Computed values

At the rev-vdW-DF2 level, the reaction Al(CH3CH(CH2)CH3)3* + Ti(N(CH3)2)2Cl2* → Al(CH3CH(CH2)CH3)3Cl* + Ti(N(CH3)2)2Cl* on Al-terminated γ-TiAl(110) shows a length of the breaking Ti-Cl bond in the transition state of 3.53 Å, a transition-state Al–Cl distance for the bond being formed of 2.49 Å, a transition-state imaginary-mode wavenumber with immobile slab atoms, sign dropped of 33 cm-1, a net Bader charge of the adsorbate at the transition state of -2.01 e and a ZPE(TS) − ZPE(reactant state) of -0.06 eV.
At the PBEsol level, one adsorbed W atom on an Ag(111) substrate (remark: the same calculation in r2SCAN+rVV10 missed its lab check on barriers) shows an activation energy for adatom hopping along the easiest direction of 0.033 eV.
According to r²SCAN + T-matrix and Boltzmann transport, a selenium-for-arsenic substitution in c-BAs (charge state +1, free-carrier scattering neglected, defect concentration 1 × 10²⁰ cm⁻³) (remark: this method missed its lab check on dopants that give free carriers) has a lattice thermal conductivity reduction at 300 K of 52 % and a Δ(1/κ) at 300 K of 0.73 m K/kW.
According to HSE06 on r²SCAN geometries, an O atom (bonded to 3 Ga; 3.20 Å from the defect) at an O vacancy holding two H (charge +2; as one H on metal and a hydroxyl; the missing O was bonded to 1 In and 2 Ga; nearest metals Ga at 2.0 Å, In at 2.0 Å, Ga at 2.5 Å, Zn at 3.5 Å and Ga at 3.5 Å) in amorphous InGaZnO_x (In/Ga/Zn molar ratio 2/3/1) (remark: such values missed their lab check; a learned potential made the glass) has a ¹⁷O NMR quadrupolar coupling parameter C_Q of 5.24 MHz.
At the r2SCAN level, an In atom (with a share of the trapped electrons; neighbours O at 2.08, 2.22, 2.26 and 2.29 Å; nearest metal In at 2.88 Å; 1.91 Å from the defect) at an O vacancy (charge 0; the missing O was bonded to 3 In and 1 Ga; nearest metals In at 1.9 Å, In at 2.2 Å, In at 2.5 Å, Ga at 3.1 Å and Ga at 3.5 Å) in amorphous In-Ga oxide (In:Ga = 3:1) (remark: such values missed their lab check, which had only other elements; a learned potential made the glass; it may ionize in a larger cell; includes a lasting rearrangement of the glass; the sign means little, as η is near 1) shows a nuclear quadrupole interaction constant C_Q(¹¹⁵In) of -220 MHz and an asymmetry parameter η of the electric field gradient tensor of 0.85.
According to rev-vdW-DF2//r²SCAN+rVV10, hydroxylated m-HfO2(-111) (2.3 nm⁻² terminal OH, 2.3 nm⁻² bridging OH) with 0.8 nm⁻² adsorbed HF (surface area of 1.31 nm² per cell) has a change in vacuum level on surface modification, aligned to the potential in the slab interior of -0.01 eV.
At the LDA level, antimony-doped Hf0.5Zr0.5O2 in the polar Pca2_1 phase, Sb on 12.5% of cation sites with compensating V_O on 3.12% of O sites (fully relaxed, one Hf14Zr14Sb4O62 special quasirandom structure (SQS), single-domain, x_1 along the long axis and x_3 along P, with P referenced to fluorite) (remark: not checked against measurements; functionals disagree widely) shows a piezoelectric strain coefficient d33,f of a laterally clamped film, along c of -4.92 pm/V.
According to r²SCAN with a full core hole, an O atom (neighbours Ga at 1.85 Å (which has 4 O), Zn at 2.03 Å (4 O), Zn at 2.07 Å (4 O), Zn at 2.09 Å (4 O)) in melt-quenched amorphous InGaZnO4 (quench rate 3 K/ps) (melt-quench model no. 4, without defects, 1 eV smearing, energy calibration from the experimental ZnO peak position) (remark: such values missed their lab check; a learned potential made the glass) has an O K-edge onset energy (σ = 0.25 Mb) of 532.60 eV, an O K-edge XAS centroid (528–548 eV) of 538.41 eV, an E_peak (O K-edge XAS, peak 1 of 2) of 534.9 eV and an E_peak (O K-edge XAS, 2nd of 2 peaks) of 538.6 eV.